{"compound": "MnCuZn6", "space_group": "P4/mmm", "system": "+1% biaxial strain in the (001) plane", "method": "GGA-PBEsol", "computed band gap [eV]": 0.00}
{"compound": "hexagonal delafossite ScCuO2", "system": "[1-100], [11-20] shear strain component = +3.6%", "lab value": "unstrained ScCuO2 (phase not stated): optical gap = 3.3 eV", "method": "r²SCAN", "computed band gap [eV]": 2.50}